According to RPBE ΔSCF on r2SCAN+rVV10 geometries, an As atom (bonded to 3 H, and to Mo of the surface) of intact adsorbed AsH3 on bare Mo(110) (coverage 0.89 per nm²) (remark: its lab check passed, but had no case like this; its calibration, in a metal, may not carry over; at best metastable, as a reacted form is lower) has a binding energy of the As 3d5/2 photoemission line (zero at the Fermi level, calibrated using one measured line) of 42.46 eV.